## 3C-SiC (space group #216), platinum on the silicon site (PtSi), overall spin moment 1 μB when the defect charge is +1, 2 μB when it is 0
HISS results
remark: the spin is unsure; the carrier changes its orbital on the way; from an extrapolated curve; such barriers missed their lab check, and real ones can be far lower
classical capture barrier from the configuration-coordinate curves (electron capture at charge +1): 0.72 eV
classical capture barrier from the configuration-coordinate curves (hole capture at charge 0): 0.97 eV

## wurtzite GaN (space group #186), magnesium–zinc complex (MgGa–ZnGa), overall spin moment 1 μB when the defect charge is -1, 0 μB when it is -2
DFT-r2SCAN results
remark: the pair isn't bound at some charges; from an extrapolated curve; such barriers missed their lab check, and real ones can be far lower
classical capture barrier from the configuration-coordinate curves (hole capture at charge -2): 0.27 eV

## alpha-Al2O3, germanium on the aluminum site (GeAl), overall spin moment 0 μB when the defect charge is -1, 1 μB when it is -2
DFT-HSE06 results
remark: one charge is never the lowest (negative U); such barriers missed their lab check, and real ones can be far lower
classical capture barrier from the configuration-coordinate curves (electron capture at charge -1): 0.34 eV

## diamond cubic Si (space group Fd-3m), Al on Si's site next to Al on Si's site, net spin 0 μB at charge 0 and 1 μB at charge -1
DFT-r2SCAN results
remark: such barriers missed their lab check, and real ones can be far lower
classical capture barrier from the configuration-coordinate curves (electron capture at charge 0): 0.12 eV
Marcus capture barrier (electron capture at charge 0): 0.27 eV
Marcus capture barrier (hole capture at charge -1): 0.02 eV